Calculated properties

| Crystal | System | Functional | Remark | Result |
|---|---|---|---|---|
| hydroxylated anatase TiO2(001) with 4.7×10¹⁴ cm⁻² terminal OH groups | reaction O-H* + MgCp2 → O-Mg(C5H5)* + CpH (first ligand exchange), 1.28 nm² surface cell | r2SCAN+rVV10 | this method missed its lab check on barriers; a structure isn't fully relaxed; charge probably enters the slab's conduction band, so it's sensitive to the k-mesh and method | activation barrier (from the adsorbed state) 0.40 eV |
| Cp adsorbed on Al-terminated D023-ZrAl3(110) | - | r2SCAN+rVV10//rev-vdW-DF2 | the same calculation in rev-vdW-DF2 missed its lab check | formation energy (against CH4(g) and H2(g)) 5.58 eV |